Calculated properties

compound & symmetry & system & functional & remark & result \\
\hline
beta-Ga$_{2}$O$_{3}$ & #12 & Mg on the Ga site, charge 0, spin 1/2, on the Ga site with 6 O at a mean 2.00 Å, about C1 symmetry, nucleus: Ga with 6 O at 1.93 to 2.09 Å, 2.09 Å from the atom with the most spin & DD-PBE0 on HSE06 geometries & - & ⁶⁹Ga quadrupole coupling constant 20.1 MHz; spin-up minus spin-down electron count in the atom's Voronoi cell -0.006 electrons \\
wurtzite GaN & #186 & interstitial H atom, charge 0, spin 1/2, about C3v symmetry, nucleus: Ga with 4 N at 1.94 to 1.95 Å, 4.06 Å from the atom with the most spin, mean of 3 alike & DD-PBE0 on HSE06 geometries & this charge is never the stable one & ⁶⁹Ga quadrupole coupling constant 2.40 MHz; spin-up minus spin-down electron count in the atom's Voronoi cell 0.014 electrons \\
InGaZnO4 & P2/m & F on O's site next to interstitial F, Ga and Zn ordered in rows, charge +1, spin 1/2, on the O site with 2 Ga and 2 Zn at a mean 1.99 Å, about C1 symmetry, nucleus: Ga with 5 O at 1.89 to 2.09 Å, 3.5 Å from the atom with the most spin & HSE06 & the sign means little, as η is near 1 & ⁶⁹Ga quadrupole coupling constant 7.49 MHz; quadrupolar asymmetry parameter η$_{Q}$ 0.98 \\